Pb4ZnSnHg2Te8 in C2/m was studied in DFT (PBEsol) (remark: doubtful: the cell and its end members may not have kept one structure), where its energy of mixing from Pb2SnHgTe4 and Pb2ZnHgTe4 in the P2/m structure equals 5.680 meV/atom.